1. 2H-SiC [P63mc], (10-10) surface, 13.3 Å film, hydrogen-capped: LDA γ (relative to bulk and molecular H2) -0.105 J/m^2
2. Al1 In1 P1 Sb1 [No. 25], neutral In-on-Al antisite defect (In_Al), 32-atom cell, from the pure elements: PET-OMat-S (machine-learned potential) defect formation enthalpy ΔH_f 0.38 eV
3. HfZr4C2N3 [Cm], neutral Zr vacancy (site 1 of 4), 30-atom cell, from the pure elements: PET-OMAD-S (machine-learned potential) defect formation enthalpy ΔH_f 5.82 eV
4. Bi2O3 (bismuth sesquioxide) [No. 167], (0001) facet, 9.2 Å film: r2SCAN ionization potential (IP) 4.11 eV
5. face-centered tetragonal indium metal (101), 8.3 Å film: PBE vacuum work function 3.89 eV; vs expt.: In (I4/mmm): work function = 4.09 eV (polycrystal, photoelectric effect)
6. Bi1 Sb1 Se1 Te2 [No. 10], ultrathin sheet, 1 layer: r²SCAN+D3(BJ) cleavage energy E_cl 0.31 J/m^2
7. TiMoN2 [P-6m2]: LDA (VWN) density of states within about 0.4 eV of the Fermi energy 0.340 states/eV per atom
8. In3P2As [C2221]: PBE+D3(BJ) average volume per atom 26.8 A^3/atom
9. Bi1 Co2 Sb1 Zr2 [No. 115]: LDA (remark: doubtful: it includes the strain energy of another functional's geometry) ΔE_mix vs. F-43m ZrCoBi and F-43m ZrCoSb 2.951 meV per atom
10. In4SbAs3 [Cm]: r²SCAN+rVV10 theoretical electronic band gap 0.00 eV
11. Au1 Na1 Te1 (11-20) [No. 194], 7.1 Å film: HSEsol electron affinity χ 3.44 eV
12. ordered GeS0.25Se0.75 [No. 26], ultrathin sheet, 1 layer: HSE06@PBE electron affinity χ 3.09 eV
13. Hf2 S6 Zr1 [No. 12], ultrathin sheet, 2 layers: optB88-vdW hole effective mass (harmonic mean over directions) 0.268 m_0
14. Pb1 Se5 Sn4 (100) [No. 139], 4.3 Å film: MACE-MPA-0 (machine-learned potential) E_surf 0.12 J/m^2
15. Al2 Co1 Rh1 (110) [No. 123], 10.4 Å film: r²SCAN+rVV10 (remark: doubtful) vacuum work function 4.90 eV
16. Cd1 S4 Te1 Zn4 (11-20) [No. 160], 6.0 Å film: PBE ionization potential (IP) 5.68 eV
17. AlN [F-43m], (110) surface, 6.2 Å film: PBE electron affinity χ 3.13 eV; vs expt.: AlN (wurtzite, P63mc): electron affinity = 1.9 eV (298 K)
18. Al1 Rh3 [No. 194]: r2SCAN average volume per atom 13.7 A^3/atom
19. Cd1 Hg1 S1 Te1 (11-20) [No. 160], 6.6 Å film: PBEsol electron affinity χ 4.38 eV
20. Al3 Cu2 Ni1 [No. 164]: EAM (force field) average volume per atom 13.8 A^3/atom
21. LiCaH3 [Pm-3m]: LDA (remark: doubtful) static dielectric constant κ 20.7
22. AlGaCl6 [C2]: PBE0@PBE theoretical electronic band gap 5.86 eV
23. Pb1 S1 Se1 Sn1 (11-20) [No. 160], 4.3 Å film: PBE ionization potential (IP) 4.71 eV
24. Na [P63/mmc], (0001) surface, 15.5 Å film: PBEsol density of states within about 0.2 eV of the Fermi energy 0.494 states/eV per atom